Computed values

r2SCAN meta-GGA predicts that Ti2Te2S (#11) has a bulk modulus of 46 GPa.

r2SCAN meta-GGA gives Sc6SnS4 (scandium tin sulfide) (#63) a bulk modulus of 94 GPa.